{"formula": "Hf2TiC3", "sg": "P-3m1", "case": "neutral C interstitial, 24-atom cell, from the pure elements", "xc": "DFT (PBEsol)", "defect formation energy [eV]": 2.78}
{"formula": "Ir4ZnAlB4", "sg": "C2/m, No. 12", "case": "neutral V_B (site 1 of 2), 30-atom supercell, referenced to the pure elements", "xc": "r2SCAN meta-GGA", "remark": "doubtful: it includes the strain energy of another functional's geometry", "defect formation energy [eV]": 1.07}